DFT results

## WSe2 stack of 6 layers with layer stacking AbA BcB CaC AbA CaC BcB, sites lettered from the bottom, site order: bottom to top, uppercase = anion
rev-vdW-DF2 results
remark: not checked against measurements
atom-averaged electrostatic potential of layer 2 minus that of layer 1 (counting from the bottom): -42.8 mV
atom-averaged electrostatic potential of layer 3 minus that of layer 2 (counting from the bottom): -53.4 mV
atom-averaged electrostatic potential of layer 4 minus that of layer 3 (counting from the bottom): -51.5 mV
atom-averaged electrostatic potential of layer 5 minus that of layer 4 (counting from the bottom): 51.5 mV
atom-averaged electrostatic potential of layer 6 minus that of layer 5 (counting from the bottom): 42.9 mV